Computed values

Crystal  Method  Shortest C-Ru distance (adsorbate C, surface Ru) [Å]  C–C bond length in the adsorbate [Å]
Ru(10-15) with adsorbed C2  rev-vdW-DF2  1.96  1.36